trigonal CsLi3S2 [#164]; r2SCAN meta-GGA; m_e*: 0.44 mₑ
monoclinic Cu2InScO4 [#10]; PW91; m_e*: 0.62 mₑ
SiGe [Cm], +1% biaxial strain in the (001) plane; GFN1-xTB (tight binding) (remark: doubtful: the gap is so narrow that the bands may be inverted); m_e*: 0.28 mₑ
TiSi3O8 [P3m1]; r2SCAN+rVV10 (remark: doubtful); m_e*: 4.87 mₑ